Calculated properties

compound	system	functional	remark	result
gas-phase EI fragmentation pathway MoO2(OH) + e⁻ → [MoO2]⁺ + OH + 2e⁻	-	PBE0-D3(BJ)//ωB97X-D3(BJ)	not checked against measurements	thermochemical reaction threshold ΔE(0 K) 13.45 eV
hydrolytic B-O cleavage of B(OH)2-OSi(OH)3 (a cluster representing borosilicate glass) by liquid water	3 further explicit waters, in pure water, associative path	LC-ωPBE-D3(BJ)/SMD//B3LYP-D4	this method missed its lab check; the change with temperature is unreliable	log10 of the Eyring rate constant per bond (s⁻¹) in pure water at 80 °C 3.9; log10 of the Eyring rate constant per bond (s⁻¹) in pure water at 160 °C 3.8
CH3CHO* on Ir(111)	-	rev-vdW-DF2	this method missed its lab check on binding energies	free energy of adsorption with harmonic vibrational contributions at 200 °C and 10 Pa 0.47 eV; free energy of adsorption with harmonic vibrational contributions at 300 °C and 10 Pa 0.75 eV; free energy of adsorption with harmonic vibrational contributions at 400 °C and 10 Pa 1.03 eV
reaction of HF with Si(NH2)2(NHSiH3)2 in water to give SiH3(NH2) and SiF(NH2)2(NHSiH3)	undissociated molecules at 1 mol/L in pure water, no explicit solvent	ωB97M-V/SMD//B3LYP-D4	checked against only a few measurements; the continuum hydrates HF too weakly	reaction Gibbs energy Δ_rG at 25 °C -82.1 kJ mol⁻¹; reaction energy (electronic, no ZPE or thermal corrections) -72.4 kJ mol⁻¹
CH3C(C)CCH adsorbed on Ru(0001)	-	rev-vdW-DF2	this method missed its lab check	ΔE_f [CH4(g)/H2(g) reference] 4.01 eV
free-standing (01-11) film of 6 cation layers cut from hexagonal (P-3m1) La2O3	indexed on a 3.9 × 3.9 × 6.1 Å cell, 2×1 cell, with 1 × (O replaced by 2 F) on each face per 55 Å² cell	one-shot HSE06 on r²SCAN+rVV10 orbitals and geometries	this method missed its lab check; the k-mesh can miss a band edge	bulk-referenced ionization potential (average of the two surfaces) 6.66 eV
a-InGaZnO4 cooled at a rate of 3 × 10¹² K/s	O atom (neighbours Ga at 1.88 Å (which has 4 O), Ga at 1.92 Å (3 O), Zn at 1.98 Å (4 O), Zn at 2.19 Å (4 O); 2.12 Å from the defect) at an O vacancy (charge 0; the missing O was bonded to 1 In, 1 Ga and 1 Zn; nearest metals Ga at 1.5 Å, Zn at 1.8 Å, In at 1.8 Å, In at 3.4 Å and Zn at 3.4 Å)	r²SCAN	not checked against measurements; a learned potential made the glass; with the core hole its sign may differ	initial-state O 1s core-level shift (CLS) from the mean O binding energy in the defect-free film 0.43 eV; O 1s binding energy shift in the initial-state approximation, relative to the same atom without the defect 0.61 eV
N_O defect in a-Ga-Zn-O (Ga/Zn = 2/1)	at an O site originally bonded to Ga at 1.85 Å, Ga at 1.90 Å, Ga at 1.90 Å	HISS	a learned potential made the glass; not checked against measurements, and a related check on crystals missed; one site in one model	(+1/−1) charge transition level below the CBM 2.02 eV; (+1/−1) charge transition level above the VBM 2.22 eV
gas-phase abstraction Rh(C2H4)2(acac) + CH3 → Rh(CH3C(O)CHC(CH2)O)(C2H4)2 + CH4	acac: acetylacetonate	PW6B95-D3(BJ)//ωB97X-D3(BJ)	the same calculation in ωB97M-V missed its lab check on activation energies	H(TS) − H(separated reactants) at 298 K on the doublet (S = 1/2) surface 28.8 kJ mol⁻¹
gas-phase dissociation Mo(NMe2) → Mo + NMe2	-	CCSD(T)//ωB97X-D3(BJ)	not checked against measurements	bond dissociation energy (BDE) at 0 K 2.24 eV
free-standing (100) slab of nonpolar orthorhombic (Pbcn) ZrO2 with 6 cation layers	indexed on a 5.0 × 5.6 × 5.2 Å cell, with 1 H2O taken up on each face per 29 Å² cell	r²SCAN+rVV10	not checked against measurements; the Pbcn crystal isn't quite a minimum; sensitive to the arrangement of H; the k-mesh can miss a band edge	χ (bulk CBM, two-surface average) 2.17 eV
loss of one O atom from adsorbed HCOOH to the Rh(111) surface, leaving CHOH* and O*, at a CO precoverage of 9.9 per nm²	1.01 nm² cell	harmonic transition-state theory on rev-vdW-DF2	this method missed its lab check on clean surfaces' barriers; the barrier may be too high, as the path starts above the reactants' lowest state	log10 of the forward rate constant in s⁻¹ at 200 °C -8.8; log10 of the forward rate constant in s⁻¹ at 300 °C -5.2; log10 of the forward rate constant in s⁻¹ at 400 °C -2.7; lg(k_rev/s⁻¹) at 300 °C, site-normalised, unit coverages 4.9; log10 γ (reaction probability per gas-phase collision with the surface, no blocking by the layer, 300 °C) -14.9